When NiP3 (Im-3) is calculated with r²SCAN, the modulus of rigidity (G) is 85 GPa and the elastic modulus is 209 GPa.
When Ba1 Ge1 N2 O3 Y2 (No. 69) is calculated with PBE0, the E_f is -2.2 eV/atom.
When Na3 S4 Sb1 (No. 5) is calculated with LDA, the E_f is -0.8 eV/atom.
We ran r2SCAN+rVV10 on S1 V1 (No. 194) and found that its net magnetization is 0.0 μB per atom.
When the (101̄) Si2 Ta3 Ti1 surface (No. 11) is calculated with r²SCAN, the surface formation energy is 2.4 J/m².
When the (310) In1 Se3 Tl2 surface (No. 72) is calculated with r2SCAN+rVV10 (remark: may be polar), the surface formation energy is 0.6 J/m².
When Co3 Ga1 Th2 (No. 194) is calculated with r²SCAN, the modulus of rigidity (G) is 41 GPa and the elastic modulus is 109 GPa.
When orthorhombic BaZn₂As₂ is calculated with r²SCAN, the density is 5.99 g cm⁻³, the formation energy with respect to competing phases is -113 meV/atom and the cohesive energy (E_coh) is 2.98 eV/atom.
We ran r2SCAN+U on Zn3RuW4O16 (P2/c) and found that its incompressibility is 175 GPa.
We ran r²SCAN on the (101) tetragonal SnP surface and found that its surface formation energy is 0.3 J/m².
We ran r²SCAN on the (061) Ac1 Ge1 Sn1 surface (No. 65) and found that its surface formation energy is 0.7 J/m².
We ran r2SCAN+rVV10 on Zn5Sn2Si3N10 (I-4) and found that its incompressibility is 190 GPa.